First-principles data

At the DFT code (r2SCAN, Freysoldt) level, vacancy on a threefold site of polar HfO2 at a relative chemical potential Δμ(O) of −4.5 eV (remark: Fermi level 2 eV below the conduction edge) shows a formation energy of 1.93 eV.
At the VASP (LDA) level, Cd knocked out of AlAs at −1% strain shows a least electron energy that displaces of 327 keV, an energy of the Frenkel pair of 3.90 eV, a barrier against return of 0.416 eV and a pair's relaxation volume of -9.39 Å³.
At the r²SCAN level, Ga3 Ir2 (P-3m1) shows a calculated band gap of 0.00 eV.
At the GGA-PBE level, Ac1 In3 Pd2 (P6/mmm) shows a density of 9.25 g/cm³, an energy above competing phases of 12 meV/atom, a cohesive energy of 3.60 eV/atom and a states at Fermi level of 0.46 per eV per atom.
At the GGA-PBE level, NaCl-type SnAs shows a volume of 24.4 Å³ per atom.
According to r²SCAN, Au1 Pd1 Zr1 (Pnma) has a formation energy of -0.79 eV per atom.
At the r2SCAN+rVV10 level, ThIr2H2 (P6/mmm) shows a density of 15.64 g/cm³, an energy above competing phases of 46 meV/atom, a cohesive energy of 5.82 eV/atom and a states at Fermi level of 0.30 per eV per atom.
At the HSE06 level, Al1 K2 Na1 O3 (C2/m) shows a calculated band gap of 4.71 eV.